| Compound | Space group | Method | Hole effective mass along the a axis [m_e] | Hole effective mass along c [m_e] | Effective mass of holes in the b direction [m_e] |
|---|---|---|---|---|---|
| BaLuCuS3 | Cmcm | DFT (r2SCAN) | 0.50 | 1.4 | 2.3 |